Task: estimate the r²SCAN result for an O atom (bonded to 2 Ga and 1 Zn; 3.18 Å from the defect) at an O vacancy (charge 0; the missing O was bonded to 2 Ga and 1 Zn; nearest metals Zn at 1.6 Å, Ga at 1.7 Å, Ga at 1.7 Å, Ga at 3.2 Å and Ga at 3.7 Å) in a-Ga-Zn-O (cation ratio Ga:Zn = 5:1) (remark: such values missed their lab check; a learned potential made the glass).
Answer: nuclear quadrupole coupling constant C_Q of ¹⁷O 5.90 MHz and η (EFG) 0.68

Q: What does LAK on r2SCAN geometries give for an O atom (bonded to 2 In and 1 Ga; 2.90 Å from the defect) at interstitial H (charge +1; as a hydroxyl; nearest metals Ga at 2.4 Å, In at 2.6 Å, In at 2.7 Å, In at 2.9 Å and In at 3.1 Å) in a-In-Ga-O (cation ratio In:Ga = 3:1) (remark: such values missed their lab check; a learned potential made the glass)?
A: The nuclear quadrupole coupling constant C_Q of ¹⁷O is 4.33 MHz.

Task: estimate the r2SCAN with semicore states result for an O atom (bonded to 1 In and 2 Zn at 1.95 to 2.12 Å) in a-In-Zn-O (cation ratio In:Zn = 1:3) (pristine structure from quench run 7) (remark: such values missed their lab check; a learned potential made the glass; the sign means little, as η is near 1).
Answer: nuclear quadrupole coupling constant C_Q of ¹⁷O -2.27 MHz

Task: estimate the HSE06 on r2SCAN geometries result for an O atom (bonded to 3 In; 3.23 Å from the defect) at an O vacancy with one H 2.6 Å away (charge -1; as H on metal; the missing O was bonded to 3 In and 1 Ga; the metals nearest to the vacant site are In at 1.7 Å, Ga at 2.2 Å, In at 2.2 Å, Ga at 2.5 Å and Ga at 3.5 Å) in a-In-Ga-O (cation ratio In:Ga = 2:1) (remark: such values missed their lab check; a learned potential made the glass; metals trap two of the electrons, and in HSE06 such forms are almost never as stable as charge +1).
Answer: nuclear quadrupole coupling constant C_Q of ¹⁷O 5.33 MHz

Q: What does LAK on r2SCAN geometries give for an O atom (bonded to 3 In; 3.10 Å from the defect) at an O vacancy (charge +2; the missing O was bonded to 2 In and 2 Zn; nearest metals Zn at 2.2 Å, In at 2.5 Å, Zn at 2.6 Å, In at 2.7 Å and Zn at 3.6 Å) in a-In–Ga–Zn–O with cation ratio In:Ga:Zn = 3:1:1 (remark: such values missed their lab check; a learned potential made the glass)?
A: The nuclear quadrupole coupling constant C_Q of ¹⁷O is 5.06 MHz.

Q: What does LAK on r2SCAN geometries give for an O atom (bonded to 2 In and 2 Zn at 1.98 to 2.24 Å) in amorphous In-Zn oxide (In:Zn = 1:1) (defect-free, quenched sample 5) (remark: such values missed their lab check; a learned potential made the glass)?
A: The nuclear quadrupole coupling constant C_Q of ¹⁷O is -3.88 MHz.

Q: What does HSE06 on r2SCAN geometries give for an O atom (bonded to 1 In and 2 Ga; 3.85 Å from the defect) at interstitial H (charge +1; as a hydroxyl; nearest metals Ga at 2.6 Å, Ga at 2.6 Å, Ga at 2.7 Å, Ga at 3.1 Å and In at 3.3 Å) in amorphous In-Ga oxide (In:Ga = 1:2) (remark: such values missed their lab check; a learned potential made the glass; includes a lasting rearrangement of the glass)?
A: The nuclear quadrupole coupling constant C_Q of ¹⁷O is 6.05 MHz.

Q: What does HSE06 on r2SCAN geometries give for an O atom (bonded to 2 Ga and 2 Zn; 2.64 Å from the defect) at an O vacancy holding one H (charge -1; as H on metal; the missing O was bonded to 1 In and 2 Ga; nearest metals In at 1.8 Å, Ga at 1.8 Å, Ga at 2.4 Å, Zn at 2.8 Å and In at 2.9 Å) in a-In–Ga–Zn–O with cation ratio In:Ga:Zn = 2:3:1 (remark: such values missed their lab check; a learned potential made the glass; metals trap two of the electrons, and in HSE06 such forms are almost never as stable as charge +1)?
A: The nuclear quadrupole coupling constant C_Q of ¹⁷O is 2.38 MHz.

Q: What does LAK on r2SCAN geometries give for an O atom (bonded to 1 In and 2 Ga at 1.85 to 2.12 Å) in a-In-Ga-O (cation ratio In:Ga = 1:5) (pristine structure from quench run 6) (remark: such values missed their lab check; a learned potential made the glass)?
A: The nuclear quadrupole coupling constant C_Q of ¹⁷O is 5.22 MHz.

Q: What does r2SCAN with semicore states give for an O atom (bonded to 1 In and 3 Zn at 1.94 to 2.22 Å) in a-In-Zn-O (cation ratio In:Zn = 1:2) (pristine structure from quench run 7) (remark: such values missed their lab check; a learned potential made the glass)?
A: The nuclear quadrupole coupling constant C_Q of ¹⁷O is 3.86 MHz.

Task: estimate the r2SCAN with semicore states result for an O atom (bonded to 3 Ga at 1.83 to 1.96 Å) in amorphous Ga-Zn oxide (Ga:Zn = 2:1) (defect-free, quenched sample 6) (remark: such values missed their lab check; a learned potential made the glass).
Answer: nuclear quadrupole coupling constant C_Q of ¹⁷O 5.53 MHz

Task: estimate the HSE06 on r2SCAN geometries result for an O atom (bonded to 3 In and 1 Zn; 3.05 Å from the defect) at an O vacancy holding two H (charge +2; as one H on metal and a hydroxyl; the missing O was bonded to 2 In, 1 Ga and 1 Zn; nearest metals In at 2.2 Å, Zn at 2.2 Å, In at 2.3 Å, Ga at 2.3 Å and In at 3.4 Å) in a-In–Ga–Zn–O with cation ratio In:Ga:Zn = 5:1:3 (remark: such values missed their lab check; a learned potential made the glass).
Answer: nuclear quadrupole coupling constant C_Q of ¹⁷O -3.63 MHz

Task: estimate the LAK on r2SCAN geometries result for an O atom (bonded to 2 In and 2 Zn; 3.03 Å from the defect) at interstitial H (charge +1; as a hydroxyl; nearest metals Zn at 2.4 Å, Zn at 2.6 Å, In at 2.7 Å, In at 2.9 Å and In at 2.9 Å) in amorphous In-Zn oxide (In:Zn = 2:1) (remark: such values missed their lab check; a learned potential made the glass; the sign means little, as η is near 1).
Answer: nuclear quadrupole coupling constant C_Q of ¹⁷O -1.95 MHz

Q: What does HSE06 on r2SCAN geometries give for an O atom (bonded to 2 Ga and 1 Zn; 3.22 Å from the defect) at an O vacancy holding one H (charge -1; as H on metal; the missing O was bonded to 1 Ga and 3 Zn; nearest metals Ga at 1.7 Å, Zn at 1.9 Å, Zn at 2.1 Å, Zn at 2.3 Å and Ga at 3.5 Å) in a-Ga-Zn-O (cation ratio Ga:Zn = 1:2) (remark: such values missed their lab check; a learned potential made the glass; metals trap two of the electrons, and in HSE06 such forms are almost never as stable as charge +1)?
A: The nuclear quadrupole coupling constant C_Q of ¹⁷O is 4.34 MHz.

Q: What does r²SCAN give for an O atom (bonded to 1 Ga and 2 Zn; 2.90 Å from the defect) at an O vacancy holding two H (charge +2; as one H on metal and a hydroxyl; the missing O was bonded to 1 Ga and 2 Zn; nearest metals Ga at 1.9 Å, Zn at 2.0 Å, Zn at 2.5 Å, Ga at 3.3 Å and Zn at 3.4 Å) in amorphous In-Ga-Zn oxide (In:Ga:Zn = 1:1:2) (remark: such values missed their lab check; a learned potential made the glass)?
A: The nuclear quadrupole coupling constant C_Q of ¹⁷O is 4.16 MHz and the η (EFG) is 0.48.

Task: estimate the r²SCAN result for an O atom (bonded to 4 In; 3.35 Å from the defect) at an O vacancy (charge +2; the missing O was bonded to 4 In; nearest metals In at 2.1 Å, In at 2.2 Å, In at 2.5 Å, In at 2.7 Å and In at 3.0 Å) in a-In–Ga–Zn–O with cation ratio In:Ga:Zn = 10:1:1 (remark: such values missed their lab check; a learned potential made the glass; includes a lasting rearrangement of the glass).
Answer: nuclear quadrupole coupling constant C_Q of ¹⁷O 2.01 MHz and η (EFG) 0.45